Q: What does HSE06 ΔSCF on r2SCAN+rVV10 geometries give for a Mo atom (bonded to 6 C) of intact adsorbed Mo(CO)6 on clean m-ZrO2(-111) (adsorbed at an areal density of 0.75/nm²) (remark: not checked against measurements; less sure for a transition metal in a compound)?
A: The core-level Mo 3d5/2 binding-energy shift (relative to Mo bonded to 6 C in gaseous hexacarbonylmolybdenum) is -1.64 eV.

Task: estimate the DFT (r2SCAN) result for As_Si at the (211) twin boundary in C11b WSi2 (one segregated atom for every 0.85 nm² of boundary) (remark: not checked against measurements).
Answer: ΔW_sep per solute atom (Rice-Wang), solute at the most stable site of either fracture surface, negative for embrittlement -1.44 eV, ΔW_sep (solute at its lowest-energy fracture-surface site) -0.27 J m-2 and E(solute at its most stable site on either fracture surface) − E(solute substituted in bulk WSi2) -2.09 eV

Q: What does r2SCAN+rVV10//rev-vdW-DF2 give for AlO* + * → Al* + O* on Mo(111), with * a surface site (remark: this method puts whole depositions too far uphill)?
A: The reaction energy for separately adsorbed reactants and products is 0.01 eV.

Task: estimate the ωB97M-V//PBE0-D3(BJ) result for the gas-phase reaction AlCl2(NC4H8) → AlCl2 + NC4H8 (NC4H8: pyrrolidino) (remark: not checked against measurements).
Answer: BDE at 298 K 388.6 kJ mol⁻¹, ΔrG (298 K, 1 bar) 334 kJ mol⁻¹, ΔrG (500 K, 1 bar) 295 kJ mol⁻¹ and ΔrG (700 K, 1 bar) 255 kJ mol⁻¹

Task: estimate the r2SCAN on PBEsol geometries result for randomly placed Al vacancies in Ru2Al3 [I4/mmm] (3.0 per 100 lattice sites, or 5% of the Al sites).
Answer: electronic density of states at the Fermi energy, N(EF) 0.36 states/(eV atom)

Task: estimate the r2SCAN+rVV10 result for the reaction AlCH3(g) + H* → AlH(CH3)* (insertion in a surface bond) at a surface C atom on H-covered 4H-SiC(000-1) (0.98 nm² surface cell).
Answer: R(Al-C) in the transition-state geometry, new bond 2.36 Å, R(Al-H) in the transition-state geometry, new bond 1.59 Å, transition-state interatomic distance of the C–H bond broken in the reaction 1.59 Å and lower bound on the magnitude of the imaginary frequency at the transition state 1281 cm^-1

Q: What does r2SCAN on r2SCAN+rVV10 geometries give for free-standing TiO2(001) (α-PbO2-type parent phase, Pbcn, No. 60, thickness of 10 cation layers) (indexed with a = 4.5 Å, b = 5.5 Å, c = 4.9 Å, no adsorbates) (remark: not checked against measurements)?
A: The E_surf (mean of both faces) is 1.31 J m-2 and the size of the vacuum-level shift from one face to the other is 0.00 eV.

Q: What does ωB97X-D3(BJ) give for gaseous InCl3(OMe2) (name: trichloro(dimethyl ether)indium)?
A: The widest Cl–In–O angle is 99 degrees.

Q: What does PBE0-D3(BJ) give for gaseous AuMe3(C2H4)?
A: The shortest Au-C distance, centre to ligand is 2.049 Å, the d_max(Au-C), center to ligand is 2.294 Å, the partial charge on the central Au from IAO population analysis is 1.01 e and the central-atom Au charge from Bader charge analysis is 0.41 e.

Q: What does HSE06 + Boltzmann transport with a constant mean free path give for LaCu2Si2 [#139] (r²SCAN geometry) (remark: not checked against measurements)?
A: The orbital MR (B ⊥ I, Bλ = 100 T nm, three-axis average) is 0.87 %, the orbital MR (B ⊥ I, Bλ = 1000 T nm, three-axis average) is 25 %, the relative resistivity change from orbital motion in a longitudinal magnetic field, averaged over three axes at Bℓ = 100 T nm is 0.62 % and the relative resistivity change from orbital motion in a longitudinal magnetic field, averaged over three axes at Bℓ = 1000 T nm is 20 %.

Q: What does a collision-limit estimate on ωB97M(2)//PBE0-D3(BJ) give for the gas-phase reaction Hf(NCO)(NMe2)3 → Hf(NMe2)3 + NCO (remark: not checked against measurements)?
A: The maximum possible log10 k∞ at 200 °C, k∞ in s⁻¹ is -42.7, the maximum possible log10 k∞ at 300 °C, k∞ in s⁻¹ is -31.9 and the maximum possible log10 k∞ at 400 °C, k∞ in s⁻¹ is -24.4.

Q: What does HSE06-D3(BJ)//r2SCAN+rVV10 give for the reaction SiH2Cl2(g) → SiHCl2* + H* (dissociative adsorption) at two top atoms that surface each other across a trough (bare Si and bare Si) on H-covered Si(110) surface, apart from the reacting sites (1.25 nm² surface cell) (remark: r2SCAN+rVV10 missed its lab check on barriers; a barrierless path may exist)?
A: The forward reaction barrier from the adsorbed state is 0.04 eV, the saddle-point energy relative to the separated reactants is -0.41 eV, the activation energy for the back reaction is 2.13 eV and the overall energy barrier (largest rise from any state to a later one) is 0.04 eV.

Task: estimate the r2SCAN+rVV10 result for the H-MoSTe/MoSe2 van der Waals bilayer (AbA CaC, upper layer ordered S-Mo-Te from the interface) (stacking order: bottom → top, anions: uppercase, in-plane lattices: strained to match) (remark: not checked against measurements).
Answer: total energy minus that of the AbA BcB stacking sequence 6.87 meV per unit cell, interlayer separation measured between the facing planes of atoms 3.143 Å, potential step (top vacuum minus bottom vacuum) 1504.5 mV, frequency of the shearing vibration between rigid layers 16.1 cm^-1, rigid-layer compressional mode frequency 29.5 cm^-1 and electron transfer from the bottom layer to the top layer 0.99 ×10¹² cm⁻²

Q: What does CCSD(T)//ωB97X-D3(BJ) give for the gas-phase DEA reaction AsFBr2 + e⁻ → AsFBr + Br⁻ (remark: not checked against measurements)?
A: The thermochemical reaction threshold ΔE(0 K) is -0.61 eV.

Q: What does DFT-PBEsol give for fluorite-type gold dialuminide (remark: not checked against measurements)?
A: The total EPC strength λ is 0.332, the transport e-ph coupling strength λtr is 0.309 and the logarithmic average phonon frequency ω_log is 18.3 meV.

Task: estimate the r2SCAN-D4//ωB97X-D3(BJ) result for the EI fragmentation GaF + e⁻ → F⁺ + Ga + 2e⁻ in the gas phase (remark: not checked against measurements).
Answer: thermochemical reaction threshold ΔE(0 K) 23.52 eV